Simulation summary

ordered MnS0.5Te0.5 (Pmc21) by AM05 -> net moment 2.43 μB/atom
B1 C1 Co2 Rh2 Y4 (I4/mmm), -1.5% strain applied along the [001] axis by TM -> net moment 0.17 μB/atom
KFeO6Br (P312), at 5 GPa by MS2 -> net moment 0.22 μB/atom
ReCo2Si (Fm-3m) by PBEsol+SOC -> net moment 0.66 μB/atom
rutile vanadium dioxide (P42/mnm), collinear uudd ordering by PBEsol+SOC -> net moment 0.00 μB/atom
Ba1 Ca1 Co1 Mn1 O5 (I4/mmm), +1% strain applied along the [001] axis by HSE06 hybrid DFT -> net moment 0.78 μB/atom
Co5 Cu1 Ni2 (Cmmm), in the unit cell of Pt2Co5Cu by DFT-LDA -> net moment 1.19 μB/atom
Sr3NiN2O (P4/mmm), +1.5% biaxial strain in the (001) plane by EV93 -> net moment 0.00 μB/atom